| compound | space group | system | method | result |
|---|---|---|---|---|
| Mn3Fe3Ni4 | P4/mmm | (110) surface, 6.9 Å film | HISS | electronic density of states near the Fermi level (within about 0.2 eV) 0.275 states/eV per atom; DOS spin polarization near EF -15.93 %; maximum local spin moment 4.354 μB |
| Ag6Pt5 | - | (100) film, about 9 Å thick ({211} on the underlying cubic axes), with Pd for the outermost Pt | DFT (r2SCAN) | electronic density of states near the Fermi level (within about 0.2 eV) 0.484 states/eV per atom |